DFT results

With PBEsol, we obtain for tetragonal P42/nmc ZrO2 with Ba substituting 6.25% of the cation sites and charge-compensating vacancies on 3.12% of the O sites (clamped to the polar phase's (111) plane at +2% biaxial strain, in its own lowest orientation, one quasi-random Zr30Ba2O62 cell) (remark: not checked against measurements; the tetragonal cell is distorted, and is tetragonal only on average) a one third of the trace of the optical dielectric tensor of 5.45.
Calculations on SiFI3(ads) on CoSi(100) with Co/Si termination with rev-vdW-DF2 yield a ΔE_ZPE,ads of -0.01 eV, a sum of net atomic Bader charges over the adsorbate of -0.43 e, a work function shift on adsorption at 1 adsorbate per 1.17 nm² of 0.33 eV and a wavenumber of the stiffest harmonic adsorbate mode of 798 1/cm.